wurtzite gallium(III) nitride, defect pair of Li in an interstitial position and Fe substituting for Ga, charge +1, spin 5/2, about Cs symmetry, nucleus: Fe with 4 N at 1.96 to 1.99 Å, part of the defect and with the most spin
functional: PBEsol on HSE06 geometries
remark: transition-metal guests' couplings missed their lab check; the orbital term is left out, and may be large
isotropic component of the ⁵⁷Fe A tensor: -11.5 MHz
⁵⁷Fe dipolar hyperfine parameter A_dip (A∥ = A_iso + 2A_dip): 0.07 MHz